1. Zr4Fe7Ge6 in Im-3m, +4.5% biaxial strain in the (001) plane: PET-OMat-S (machine-learned potential) mean atomic volume 15.5 Å3/atom
2. C6NH6Br3 in P21/m, -1% biaxial strain in the (001) plane: r²SCAN+D3(BJ) (remark: doubtful) hole eff. mass (directional harmonic avg.) 2.179 m_e
3. monoclinic Cd₂HgMgTe₄ in No. 8: DFT-LDA ΔHf -0.37 eV atom⁻¹
4. rhombohedral Ni₂Cu₄Al in No. 160, -0.8% (0001) biaxial strain: PET-OMat-S (machine-learned potential) mean atomic volume 11.8 Å3/atom
5. trigonal SnY₄S₇ in No. 164: B3PW91 computed direct band gap 2.575 eV
6. monoclinic W₂AlInS₈ in No. 12, C2/m-type order, 0% pairs of dissimilar atoms: r2SCAN meta-GGA total energy with respect to the Cm-ordered phase 9.868 meV/atom
7. rhombohedral MnTeS₂ in No. 166, +1% (0001) biaxial strain: CHGNet 0.3.0 (machine-learned potential) strain energy 1.161 meV/atom, avg. in-plane stress (+ = tension) 1.010 GPa
8. FeB-type titanium monosilicide, +1.2% shear deformation between [001] and [100]: PET-OMat-S (machine-learned potential) strain energy 0.681 meV/atom, shearing stress (τ) 1.195 GPa
9. tetragonal AgZrP₂ in No. 129: DFT (PBEsol) mean atomic volume 16.4 Å3/atom
10. Pt2Pd8MgInGe2 in I4/mmm, +1.2% biaxial strain in the (001) plane: DFT (PBEsol) DOS near EF (about ±0.4 eV) 0.643 states/eV per atom, strain energy 2.067 meV/atom, avg. in-plane stress (+ = tension) 1.857 GPa
11. tetragonal RuIrNi₄Al₂C in No. 123: optPBE-vdW DOS near EF (about ±0.4 eV) 0.648 states/eV per atom
12. cubic Rb₂TaBr₆ in No. 225, in the Cs₂TaBr₆ lattice: WC bulk modulus K 10 GPa
13. tetragonal Cs₃NiO₂ in No. 136: N12-SX largest local spin magnetic moment μ_spin 0.866 μB
14. cubic TiMn₂ in No. 227, moments at tetrahedral angles: DFT-LDA (remark: doubtful: it includes the strain energy of another functional's geometry) energy relative to the ferromagnetically initialized state -4.020 meV per Mn atom
15. monoclinic C₁₀H₁₀Fe in No. 14, under 2 GPa: HSE06+D3 mean atomic volume 8.1 Å3/atom
16. monoclinic Ca₂Sc₂O₅ in No. 12: MACE-MPA-0 (machine-learned potential) (remark: without LO-TO splitting) highest Γ-point phonon frequency 553 cm⁻¹
17. Ga2AlN3 in C222: DFT (PBEsol) polycrystalline transverse sound velocity 4.596 km/s, θD from elastic constants 682.7 K
18. trigonal BAl₃SbAs₃ in No. 156: r2SCAN meta-GGA bulk modulus K 74 GPa
19. rhombohedral Zn₅S₃Se₂ in No. 160, under uniaxial strain of -0.75% in the [0001] direction: r2SCAN meta-GGA hole eff. mass (directional harmonic avg.) 0.420 m_e, strain energy 0.476 meV/atom, axial stress under uniaxial loading (tensile positive) -0.877 GPa
20. orthorhombic FrCsMnF₅ in No. 47: HSE06 hybrid DFT mean atomic volume 23.0 Å3/atom
21. orthorhombic HfZrTi₂Nb₄Ge₄ in No. 38, under uniaxial strain of -1% in the [100] direction: vdW-DF2 DOS near EF (about ±0.4 eV) 0.565 states/eV per atom
22. TiNi5 in F-43m: AM05 (remark: doubtful: it includes the strain energy of another functional's geometry) ΔHf -0.24 eV atom⁻¹
23. orthorhombic FeCoSi in No. 62, (010)-plane biaxial strain: +2.4%, cell clamped out of plane: HISS magnetic moment 1.31 μB per atom
24. cubic LaCuO₃ in No. 221: r2SCAN meta-GGA DOS near EF (about ±0.2 eV) 0.220 states/eV per atom, GH 96.99 GPa, polycrystalline Young's modulus (Hill) 249.2 GPa, elastic modulus C11 339.0 GPa, elastic modulus C12 119.4 GPa, elastic modulus C44 89.28 GPa
25. trigonal NbMn₃Ga₂C₂ in No. 156, AFM, alternating (11-20) planes: r2SCAN meta-GGA (remark: doubtful: it includes the strain energy of another functional's geometry) E − EFM (FM-initialized reference) 150.9 meV per Mn atom
26. LaCo2P in Cmmm: MACE-MPA-0 (machine-learned potential) GH 52.10 GPa, polycrystalline Young's modulus (Hill) 136.0 GPa, VRH Poisson's ratio 0.305, isotropic aggregate VP 4.991 km/s, polycrystalline transverse sound velocity 2.644 km/s, θD from elastic constants 348.9 K
27. orthorhombic PtGeO in No. 29: HSE06 hybrid DFT (remark: doubtful: it includes the strain energy of another functional's geometry) ΔHf -0.88 eV atom⁻¹
28. orthorhombic EuAu in No. 63: r2SCAN meta-GGA mean carrier speed at the Fermi energy 2.639 10⁵ m/s, spin polarization P close to the Fermi level 56.27 %, largest local spin magnetic moment μ_spin 6.557 μB
29. tetragonal VRh₈ in No. 139, under 6 GPa: GFN1-xTB (tight binding) mean atomic volume 13.0 Å3/atom
30. rhombohedral Zr₂Ti₅C₃N₄ in No. 160: PET-OMat-S (machine-learned potential) mean atomic volume 10.7 Å3/atom
31. K3AsP2 in C2/c, +1.6% uniaxial strain along [100], other dimensions held: r2SCAN meta-GGA conduction-band effective mass 2.79 m_e
32. tetragonal BeMg₃S₄ in No. 121: r2SCAN meta-GGA θD from elastic constants 441.8 K